DFT results

When CaSrSn2O6 in P4/mmm is calculated with PW91 (remark: doubtful), the direction-averaged hole mass mh (harmonic mean) is 1.057 m_0.
We ran GGA-PBEsol on monoclinic Sc₃Y₂N₅ in No. 12 and found that its mean atomic volume is 12.4 Å³ per atom.